Simulation summary

With PET-OMat-S (machine-learned potential), we obtain for Sr2Ir2InSi [P4mm, no. 99] a stiffness matrix element C44 of 23.74 GPa, a Poisson's ratio (Voigt–Reuss–Hill average) of 0.195, a longitudinal acoustic velocity (polycrystalline average) of 3.398 km/s, a transverse acoustic velocity v_T in polycrystalline form of 2.091 km/s and a θ_D^el of 235.9 K.
With PET-OMat-S (machine-learned potential), we obtain for ordered ZrTiGe0.5Si0.5 [P4mm, no. 99] a stiffness matrix element C44 of 71.35 GPa, a Poisson's ratio (Voigt–Reuss–Hill average) of 0.310, a longitudinal acoustic velocity (polycrystalline average) of 5.785 km/s, a transverse acoustic velocity v_T in polycrystalline form of 3.034 km/s and a θ_D^el of 385.7 K.
Calculations on MgScTa [P3m1] with PET-MAD-S 1.6 (machine-learned potential) yield a stiffness matrix element C44 of 19.65 GPa, a Poisson's ratio (Voigt–Reuss–Hill average) of 0.375, a longitudinal acoustic velocity (polycrystalline average) of 3.859 km/s, a transverse acoustic velocity v_T in polycrystalline form of 1.726 km/s and a θ_D^el of 210.2 K.
With EAM (force field), we obtain for Mo2Ni [I4/mcm, no. 140] a stiffness matrix element C44 of 131.2 GPa, a Poisson's ratio (Voigt–Reuss–Hill average) of 0.280, a longitudinal acoustic velocity (polycrystalline average) of 6.548 km/s, a transverse acoustic velocity v_T in polycrystalline form of 3.620 km/s and a θ_D^el of 496.0 K.